Pt2GeSi (P4/mmm, No. 123) by r²SCAN => V/N 15.6 Å3/atom
Ca4NSbBr2 (I-4m2, No. 119) by GGA-PBEsol => V/N 25.9 Å3/atom
Ba2ZrTiO6 (P4/mmm, No. 123) by GGA-PBE => VRH shear modulus G 98.06 GPa, aggregate Young's modulus Y (VRH) 242.5 GPa, elastic stiffness coefficient c11 283.1 GPa, elastic stiffness coefficient c12 87.63 GPa, elastic stiffness coefficient c13 87.93 GPa
Cd3SeTe2 (P3m1, No. 156) by PBE+D3 => lowest zone-center optical phonon frequency (negative if imaginary) 21.80 cm-1
MnFeNi6 (Cmmm, No. 65), (001) plane strained biaxially by +3% by GGA-PBEsol => density of states N(E) averaged over approximately EF ± 0.4 eV 0.857 states/eV per atom, spin polarisation of the electronic states near the Fermi level -23.10 %, maximum local spin moment 3.175 μ_B, E_strain 14.80 meV/atom, direction-averaged in-plane stress σip (positive for tension) 6.885 GPa
CsCl-type MnPd by optB88-vdW (remark: not the ground state) => density of states N(E) averaged over approximately EF ± 0.2 eV 0.560 states/eV per atom, spin polarisation of the electronic states near the Fermi level -53.55 %, maximum local spin moment 3.938 μ_B [lab value: MnPd (P4/mmm): ordered moment 4.4 μB (for Mn, neutron diffraction)]
TaW2 (Fmmm, No. 69), (001) plane strained biaxially by +1.5% by EAM (force field) => E_strain 10.22 meV/atom, direction-averaged in-plane stress σip (positive for tension) 6.442 GPa
MgCdNiO3 (Cmcm, No. 63) by GGA-PBEsol => magnetic moment 0.26 Bohr magnetons per atom
ceria (CeO2) (Fm-3m, No. 225) by SCAN => lowest zone-center optical phonon frequency (negative if imaginary) 261.2 cm-1
Fe3CoNi2P3 (Amm2, No. 38) by GGA-PBE => magnetic moment 0.52 Bohr magnetons per atom
pyrite-type OsSe2, (001) plane strained biaxially by -1.2% by r²SCAN => density of states N(E) averaged over approximately EF ± 0.4 eV 0.060 states/eV per atom
Nb3AlC2 (P63/mmc, No. 194) by LAK => density of states N(E) averaged over approximately EF ± 0.4 eV 0.258 states/eV per atom
TaMoS2Se2 (P-6m2, No. 187), (0001) plane strained biaxially by -1% by PBE+D3(BJ) => strain perpendicular to the (0001) plane 0.307 %
GeC (Pnnm, No. 58) by GGA-PBEsol (remark: doubtful: the gap is so narrow that the bands may be crossed or inverted) => calculated minimum direct band gap 1.009 eV
AgCuIn2 (P4mm, No. 99) by PBE+SOC => density of states N(E) averaged over approximately EF ± 0.2 eV 0.381 states/eV per atom, mean Fermi velocity ⟨vF⟩ 9.684 10⁵ m/s
KInBr2 (P-3m1, No. 164) by GGA-PBE => V/N 37.8 Å3/atom